a lone iridium (Ir) atom on free-standing pristine graphene, lattice stretched 4% in both in-plane directions (in its adsorbed configuration) was studied in r2SCAN+rVV10, where its net atomic charge of Ir from Bader analysis equals 0.15 e, its local magnetic moment on the Ir atom from Hirshfeld partitioning equals 1.02 μ_B, its total spin moment M_tot equals 1 μ_B and its nearest-neighbour Ir–C distance equals 2.05 Å.

Within r2SCAN ΔSCF on r2SCAN+rVV10 geometries, a surface Mo atom (bonded to H and 10 Mo, and to Si of the adsorbate; level with the adsorbate-free surface's top heavy atom; one of 2 alike) beside reacted SiH4 (split into SiH (on Mo) and 3 × H (on Mo)) on adsorbate-free Mo(110) (adsorbate coverage of 0.89 per nm²) (remark: its lab check passed, but had no case like this; other products may be lower) is found to have a Mo 3d5/2 binding energy (referenced to the Fermi level, calibrated to one measured line) of 227.70 eV, an EB(Mo 3d5/2) − EB(substrate Mo 3d5/2) of -0.20 eV, a Mo 3d5/2 initial-state shift vs. the substrate line of -0.17 eV and a final-state relaxation term in BE(Mo 3d5/2) − BE(substrate Mo 3d5/2) of -0.03 eV.

Within HSE06-D3//r2SCAN+rVV10, BH3 adsorbate on the (101) surface of α-cristobalite SiO2 with a single silanol coverage of 4.9 per nm² (non-dissociative adsorption, θ = 0.61 nm⁻²) (remark: the same calculation in r2SCAN+rVV10 missed its lab check; counts from the monomer, though the vapour can be largely dimers) is found to have an adsorption energy (negative if bound) of -0.96 eV.

An O atom (bonded to 1 Ga and 2 Zn; 3.98 Å from the defect) at an O vacancy holding one H (charge +1; as H on metal; the missing O was bonded to 2 In and 1 Ga; nearest metals Ga at 1.8 Å, In at 2.0 Å, In at 2.4 Å, Zn at 3.2 Å and Zn at 3.3 Å) in amorphous InGaZnO4 generated with a cooling rate of 3 K/ps was studied in DFT-r2SCAN (remark: such values missed their lab check; a learned potential made the glass), where its C_Q(¹⁷O) equals 5.24 MHz and its η (EFG) equals 0.52.

Within transition-state theory on r2SCAN+rVV10, the reaction Ge2H6(g) → GeH3* + GeH3* (dissociative adsorption; the two halves go to facing atoms of two dimer rows) at whichever two nearby dimer atoms give the lowest path (bare Si and bare Si) on clean Si(001)-2×1, strained by +1.5% in its plane (2.44 nm² cell) (remark: this method missed its lab check on barriers; a barrierless path may exist; a spin crossing wasn't calculated; the path was followed in a higher electronic state) is found to have a log10 of the rate constant in s⁻¹ from the adsorbed state at 800 °C of 10.5 and a log10 of the rate constant in s⁻¹ from the adsorbed state at 1000 °C of 10.8.

orthorhombic CaIr2B2 [No. 70] (relaxed using the r2SCAN functional, a the shortest axis and c the longest) was studied in DFT-HSE06, where its Fermi velocity averaged over the Fermi surface equals 5.92 ×10⁵ m/s.

surface-bound Ru(CH3NC(CH3)NCH2) on RuAl (100), Al-terminated was studied in rev-vdW-DF2 (remark: this method missed its lab check), where its energy of formation from Ru(s), CH4(g), NH3(g) and H2(g) equals 4.17 eV.

Within transition-state theory on r2SCAN+rVV10, the reaction C4H11OSi* + H2O → SiMe3(OMe) + OH* at a full inhibitor layer of methoxytrimethylsilane (bound by SiMe3(OMe) → SiC4H11O* + ½ H2; 2.7 per nm²) on clean tungsten (110) surface (A = 1.48 nm², P = 10 Pa) (remark: this method missed its lab check on layers' densities and losses; some of the layer's molecules broke further as it was packed; the loss may only thin the layer) is found to have a log10 of the site-normalized net reaction rate in s⁻¹ at 150 °C, with competing channels neglected of -1.8, a log10 of the site-normalized net reaction rate in s⁻¹ at 250 °C, with competing channels neglected of -1.5, a log10 of the site-normalized net reaction rate in s⁻¹ at 350 °C, with competing channels neglected of -1.3 and a log10 of the site-normalized net reaction rate in s⁻¹ at 450 °C, with competing channels neglected of -1.2.

Within RPBE//rev-vdW-DF2, the reaction Ir(EtCp)(cod)* + O* → Ir(cod)* + cyclo[C(CH2CH3)(O)CHCHCHCH]* on Ir(111) (cod: 1,5-cyclooctadiene) (remark: DFT didn't follow the whole path) is found to have a reaction barrier referenced to the separately adsorbed reactants of 0.96 eV.

Within DFT-r2SCAN, the CsCl-type RuAl(110) / 4 atomic planes of Mo2N (fcc metal with ordered N in half of its octahedral holes)(001) / CsCl-type RuAl(110) junction (bottom-to-top order, 7:5:7 commensurate interface supercell (surface cells per layer), max. strain 1.2%, layer-to-layer twist of close-packed rows 9°, then 9°) (remark: this method missed its lab check; an idealized interface; it has moments that may be an artifact) is found to have a Wad (Mo2N/upper RuAl) of 3.26 J/m2.

Si3Ge (space group P-4m2) with substitutional P occupying 2.08% of the Si sublattice (7.5×10²⁰ atoms/cm³) (ordered alloy, periodic array of neutral dopants, site beside 4 Si, at the undoped r2SCAN lattice, site symmetry -42m, no spin-orbit coupling) was studied in DFT-r2SCAN (remark: not checked against measurements; another form is close in energy, and other methods may prefer it), where its electron–dopant scattering potential (rms matrix element × cell volume) for states 0.57 Å⁻¹ apart and 0.21 eV from the band edge equals 18 eV Å³.

Within DFT-r2SCAN, N in an interstitial site at the intrinsic (111) stacking fault in cubic Rh [No. 225] (remark: not checked against measurements) is found to have a segregation energy at the lowest-energy site in the fault (negative = bound) of 0.033 eV and a ΔE_seg (most favorable site near the fault, negative = segregation favored) of 0.006 eV.